First-principles data

formula  symmetry  case  functional  remark  result
FeCuBr2I2  P1, #1  (010) biaxial strain, ε = +2%  HSE06  -  mean atomic volume 38.0 Å3/atom
ZnIrBa2S6  Fm-3m, #225  -  WC  -  formation energy per atom -0.88 eV/atom
Al4CuCoTi2  R-3m, #166  (11-20) biaxial strain, ε = +1%  EAM (force field)  -  mean atomic volume 16.2 Å3/atom
RhK3O4  I4/mmm, #139  -  r2SCAN  -  mean atomic volume 17.4 Å3/atom
Pd2PtC2  C2  on the lattice of Pd2PtB2  mBEEF  -  mean density of states in a window of roughly ±0.2 eV centred on EF 0.384 states/eV per atom
C3I3N3  R-3c, #167  pressurized to 3 GPa  HSE06+D3  -  calculated VBM–CBM gap 3.30 eV
Ti3Pt2Ni  P21/m  -  PBEsol  -  density 11.18 g/cm³; average distance from each atom to its closest neighbor 2.567 angstrom; unit-cell edge length a 5.274 angstrom; cell length b 4.328 angstrom; lattice parameter c 7.814 angstrom; angle between the a and c axes of the conventional cell 99.45 deg
BiIn2Te  R-3m, #166  -  r2SCAN  -  unit-cell edge length a 4.378 angstrom; lattice parameter c 21.98 angstrom; density 7.731 g/cm³; average distance from each atom to its closest neighbor 3.114 angstrom
NbGeC2  P3m1, #156  (0001)-plane biaxial strain: +2%, cell clamped out of plane  rev-vdW-DF2  -  mean density of states in a window of roughly ±0.4 eV centred on EF 0.333 states/eV per atom
Sn2Zn3Se5  I4/mmm, #139  -  PBEsol  -  mean density of states in a window of roughly ±0.2 eV centred on EF 0.214 states/eV per atom
Sn2AgCuPd4  P4/nmm, #129  -  r2SCAN  -  mean atomic volume 16.1 Å3/atom
ordered Ta0.625Nb0.375N  Amm2, #38  -  rVV10  doubtful: it includes the strain energy of another functional's geometry  formation energy per atom -1.10 eV/atom
PbPt6Ta  Cmmm, #65  ordered variant in Cmmm  HSE06  -  calculated VBM–CBM gap 0.00 eV
Ca2CO4  Pnma, #62  -  r2SCAN  doubtful  reciprocal of the direction-averaged inverse hole effective mass 2.204 m_0
SnHf3Se7Te  P3m1, #156  -  rev-vdW-DF2  -  formation energy per atom -1.04 eV/atom
PbSn2Te3  C2/c, #15  -  B3PW91  -  calculated VBM–CBM gap 0.91 eV